monoclinic (P21/c) ZrO2, clamped to the polar phase's (001) plane at -1% biaxial strain, in its own lowest orientation by r²SCAN+rVV10 => average Born effective charge of Zr 5.31 e, average Born effective charge of O -2.66 e